## reaction HfNBr2* + H* → HfNBr* + HBr* on the Hf/N-terminated HfN(100) surface
harmonic transition-state theory on r2SCAN+rVV10//rev-vdW-DF2 results
remark: the same calculation in rev-vdW-DF2 missed its lab check on barriers; freeing the products takes more than this barrier; a much lower path may exist; the path's real top is probably higher; only an estimate, as no saddle converged; a reactant or product has no intact minimum
log10 of the forward rate constant in s⁻¹ (200 °C, per site at unit coverages): -21.5
log10 of the forward rate constant in s⁻¹ (300 °C, per site at unit coverages): -15.2
log10 of the forward rate constant in s⁻¹ (400 °C, per site at unit coverages): -10.9

## RhCl(PF3)2* dissociation into RhCl(PF3)* and PF3* on Al-precovered Rh(111) (11.4 Al/nm²), in-plane cell area 1.57 nm²
harmonic transition-state theory on rev-vdW-DF2 results
remark: this method missed its lab check on clean surfaces' barriers; the surface itself rearranges; the layer rearranges into a lower form than its reference; an adsorbed state may be short-lived; it may split as it lands; counts from the reactant's rearranged layer; the top may be too high, as its layer is in a higher form than the reactant's; the search may have missed a lower arrangement of the layer; may be too fast, as any rise to the separated fragments isn't counted
log10 of the forward rate constant in s⁻¹ (200 °C): 1.7
log10 of the forward rate constant in s⁻¹ (300 °C): 3.8
log10 of the forward rate constant in s⁻¹ (400 °C): 5.2

## the reaction Al(CH3CH(CH2)CH3)(iPr-amd)* → Al(CH3CH(CH2)CH3)* + iPr-amd* on Al-terminated Ni2Al3(10-11), iPr-amd: N,N'-diisopropylacetamidinate
harmonic transition-state theory on optB88-vdW//rev-vdW-DF2 results
remark: the same calculation in rev-vdW-DF2 missed its lab check on barriers
log10 of the forward rate constant in s⁻¹ (200 °C): 2.0
log10 of the forward rate constant in s⁻¹ (300 °C): 4.2
log10 of the forward rate constant in s⁻¹ (400 °C): 5.7
log10 of the backward rate constant in s⁻¹ (300 °C, per site at unit coverages): 2.2

## RuCl4* dissociation to RuCl3* + Cl* on B/Ru(0001) with 23.6 B atoms/nm², in-plane cell area 1.02 nm²
harmonic transition-state theory on r2SCAN+rVV10//rev-vdW-DF2 results
remark: the same calculation in rev-vdW-DF2 missed its lab check on clean surfaces' barriers; the surface itself rearranges; a bond is so stretched that an adsorbate may be little more than its pieces; an adsorbed state may be short-lived; the layer has a lower arrangement that the search missed; the barrier may be far too high, as the path may not begin at the reactant's lowest pose; the layer rearranges into a higher form than its reference, and a lower one may exist; the search may have missed a lower arrangement of the layer; may be too fast, as any rise to the separated fragments isn't counted; may be bound too weakly, as this method favours another spin
log10 of the forward rate constant in s⁻¹ (200 °C): 6.9
log10 of the forward rate constant in s⁻¹ (300 °C): 7.9
log10 of the forward rate constant in s⁻¹ (400 °C): 8.6

## reaction Ru(acac)2(CO)2* → Ru(acac)2(CO)* + CO* on Al-terminated RuAl(100) precovered with 1.9 acac per nm², 1.61 nm² cell, acac: acetylacetonate
harmonic transition-state theory on RPBE//rev-vdW-DF2 results
remark: an adsorbed state may be short-lived; may be too fast, as any rise to the separated fragments isn't counted
log10 of the forward rate constant in s⁻¹ (200 °C): -1.4
log10 of the forward rate constant in s⁻¹ (300 °C): 1.0
log10 of the forward rate constant in s⁻¹ (400 °C): 2.8

## CH3CH(CH3)OH* → CH3C(CH3)OH* + H* on Cp-precovered Mo(110) (2.3 Cp/nm²), in-plane cell area 1.75 nm²
harmonic transition-state theory on RPBE//rev-vdW-DF2 results
remark: may be too fast, as any rise to the separated fragments isn't counted; the reactant is unbound in this method, so this means little
log10 of the forward rate constant in s⁻¹ (200 °C): 1.9
log10 of the forward rate constant in s⁻¹ (300 °C): 3.7
log10 of the forward rate constant in s⁻¹ (400 °C): 5.1

## the reaction Cu(P(CH3)3)(Cp)* → Cu(Cp)* + P(CH3)3* on Al-terminated θ-CuAl2(001) precovered with 6.0 C2H5 per nm², 1.83 nm² cell
harmonic transition-state theory on optB88-vdW//rev-vdW-DF2 results
remark: the same calculation in rev-vdW-DF2 missed its lab check on clean surfaces' barriers; the surface itself rearranges; it may split as it lands; the layer rearranges into a higher form than its reference, and a lower one may exist; the search may have missed a lower arrangement of the layer; getting through the layer probably has a higher barrier; may be too fast, as any rise to the separated fragments isn't counted
log10 of the forward rate constant in s⁻¹ (200 °C): -7.2
log10 of the forward rate constant in s⁻¹ (300 °C): -4.0
log10 of the forward rate constant in s⁻¹ (400 °C): -1.7

## the reaction Si2H6* → SiH3SiH2* + H* on Si-terminated IrSi(011) (axes b < a < c) precovered with 2.5 CH2CHCH2 per nm², 1.57 nm² cell
harmonic transition-state theory on r2SCAN+rVV10//rev-vdW-DF2 results
remark: the same calculation in rev-vdW-DF2 missed its lab check on clean surfaces' barriers; it may split as it lands; the saddle has no imaginary mode on a rigid slab; the saddle is mainly another motion than the bond's breaking
log10 of the forward rate constant in s⁻¹ (200 °C): 9.4
log10 of the forward rate constant in s⁻¹ (300 °C): 9.7
log10 of the forward rate constant in s⁻¹ (400 °C): 10.0

## reaction Ir(acac)(CO)2* + O* → Ir(CO)2* + CH3C(O)2CHC(CH3)O* on Ir(111) precovered with 7.4 O per nm², 1.61 nm² cell, acac: acetylacetonate
harmonic transition-state theory on rev-vdW-DF2 results
remark: this method missed its lab check on clean surfaces' barriers; the barrier may be far too high, as the path may not begin at the reactant's lowest pose; the barrier may be too low, as DFT didn't follow the whole path; DFT didn't follow the whole path; may be too fast, as any rise to the separated fragments isn't counted
log10 of the forward rate constant in s⁻¹ (200 °C, per site at unit coverages): -16.3
log10 of the forward rate constant in s⁻¹ (300 °C, per site at unit coverages): -11.3
log10 of the forward rate constant in s⁻¹ (400 °C, per site at unit coverages): -7.8

## HCl* → Cl* + H* bond scission on Si-terminated CoSi2 (111) pre-covered with 9.9 Cl nm⁻², in-plane cell area 1.12 nm²
harmonic transition-state theory on rev-vdW-DF2 results
remark: this method missed its lab check on clean surfaces' barriers; the surface itself rearranges; the layer rearranges into a lower form than its reference; the layer has a lower arrangement that the search missed; counts from the reactant's rearranged layer; may include a further rebuilding of the surface
log10 of the forward rate constant in s⁻¹ (200 °C): 0.5
log10 of the forward rate constant in s⁻¹ (300 °C): 2.3
log10 of the forward rate constant in s⁻¹ (400 °C): 3.7

## reaction CHC* → CH* + C* on Ru/Si-terminated CsCl-type RuSi(110) precovered with 14.4 Si per nm², in-plane cell area 0.97 nm²
harmonic transition-state theory on r2SCAN+rVV10//rev-vdW-DF2 results
remark: the same calculation in rev-vdW-DF2 missed its lab check on clean surfaces' barriers; an adsorbed state may be short-lived; the surface itself rearranges
log10 of the forward rate constant in s⁻¹ (200 °C): -6.2
log10 of the forward rate constant in s⁻¹ (300 °C): -2.7
log10 of the forward rate constant in s⁻¹ (400 °C): -0.3

## HfBr4* + SiH3* → HfBr3* + SiH3Br* on Si-terminated HfSi(210), indexed in the b < c < a setting
harmonic transition-state theory on RPBE//rev-vdW-DF2 results
remark: close to its periodic image, so may depend on the cell's size; a lower minimum lies just before the saddle
log10 of the forward rate constant in s⁻¹ (200 °C, per site at unit coverages): -0.5
log10 of the forward rate constant in s⁻¹ (300 °C, per site at unit coverages): 1.9
log10 of the forward rate constant in s⁻¹ (400 °C, per site at unit coverages): 3.6